Computed values

* Zn3S2Se [P3m1]: PBEsol volume per atom 20.2 Å³/atom
* SnGe [Pmna, no. 53]: PBEsol volume per atom 28.4 Å³/atom
* Sn2CuO3 [P4/nmm, no. 129]: LDA E_f -1.11 eV/atom
* AlIn3AsSb3 [R3m, no. 160]: PBEsol B_0 47 GPa
* TiP [P6_3/mmc, no. 194]: PET-OMat-S (machine-learned potential) E_f -1.20 eV/atom [observed: formation enthalpy -283 kJ/mol (hexagonal, 298 K)]
* orthorhombic ZnSiN2, Ga atom occupying a Si lattice site (Ga_Si), doped with 25% gallium: HSE03 (remark: doubtful: the k-mesh, or the interpolation on it, may be too coarse) net μ_spin per cell 0.109 μ_B, maximum local spin moment 0.023 μ_B
* zinc-blende SiGe [F-43m], (110) surface, 5.9 Å film, hydrogen-capped: PBE+D2 calculated energy gap 1.53 eV [observed: Si0.5Ge0.5 (alloy, amorphous): optical gap 1.45 eV (film, hydrogenated a-Si,Ge:H, about 50 at.% Ge, glow discharge, Tauc plot)]
* Ru2CoNi [Pmmm, no. 47], (110) surface, 8.4-Å-thick slab: PBEsol (remark: doubtful) net spin moment 0.31 Bohr magnetons per atom
* monoclinic ZrO2 [P2_1/c, no. 14], (001) surface, 5.2-Å-thick slab: HSE06@PBE calculated energy gap 5.83 eV [observed: bulk ZrO2 (monoclinic, P21/c): band gap 5.83 eV (direct)]
* In3Al2GaP3As3 [Cm], (010) surface, 6.1 Å film: r2SCAN (remark: doubtful: it includes the strain energy of another functional's geometry) surface energy σ 0.83 J/m2
* Si3GeO8 [C2], neutral Si vacancy (site 1 of 2), 24-atom cell: HSE06@PBE calculated maximum bandgap in the neighbourhood of the Fermi energy 2.741 eV, calculated HOMO-LUMO gap 2.519 eV, net μ_spin per cell 4 μ_B, maximum local spin moment 0.594 μ_B
* tetragonal CrB, (110) surface, 4.1-Å-thick slab: revPBE (remark: doubtful) work function 4.93 eV [observed: CrB (Cmcm): work function 3.03 eV (298 K)]
* KGdOSe [R3m], (11-20) surface, 5.8 Å film: PBE nearest-neighbor distance averaged over all atoms 2.475 Å, vertical distance between the film's topmost and bottommost nuclei 5.532 Å, minimum atomic pair distance r_min 2.152 Å
* SnGeSi2O8 [Immm, no. 71]: PBEsol average high-frequency dielectric constant 3.995
* CoNiBr4 [P2/m, no. 10]: rev-vdW-DF2 net spin moment 0.81 Bohr magnetons per atom
* WMoSi4 [Cmmm, no. 65], neutral Si vacancy (V_Si) (next to 3 Mo, 5 Si and 2 W), supercell size: 36 atoms: PBE average outward displacement of the defect's nearest neighbors -0.025 Å, max. displacement of host atoms 0.156 Å
* BaSrCa4F12 [C2/m]: LDA (remark: doubtful) hole effective mass (harmonic mean over directions) 2.422 mₑ
* GeSi7C4 [P3m1], neutral Si vacancy (site 6 of 7), 36-atom cell: rev-vdW-DF2 average outward displacement of the defect's nearest neighbors 0.038 Å, max. displacement of host atoms 1.917 Å
* rock-salt ScN [Fm-3m], neutral Sc vacancy, 32-atom cell: PBEsol maximum local spin moment 0.087 μ_B
* rutile-type SiO2, (001) surface, 8.0-Å-thick slab: r2SCAN ionization potential 7.12 eV [observed: SiO2 (amorphous): ionisation energy 9.4 eV]
* Ti2SiGe [Pmmm, no. 47]: LDA density of states N(E) averaged over approximately E_F ± 0.4 eV 0.633 states/eV per atom
* PdNiGeSi [P2_1, no. 4]: r2SCAN+rVV10 density of states N(E) averaged over approximately E_F ± 0.4 eV 0.321 states/eV per atom
* Cs2Se [Pnma, no. 62], neutral Cs vacancy (V_Cs) (3-fold site), supercell size: 24 atoms: PBEsol (remark: doubtful: the moment doesn't fit the electron count, so bands are partly filled on this k-mesh) net μ_spin per cell 0.596 μ_B, maximum local spin moment 0.054 μ_B
* PtPdTe2Se2 [Pm, no. 6], two-dimensional crystal, 2-layer slab: PBE+D3(BJ) density of states N(E) averaged over approximately E_F ± 0.2 eV 0.296 states/eV per atom